{"compound": "SiS2 (silicon disulfide)", "space_group": "P63/mmc, no. 194", "method": "DFT-LDA", "remark": "doubtful: it includes the strain energy of another functional's geometry", "energy difference ΔE with respect to the Ibam phase [meV per atom]": 437.2}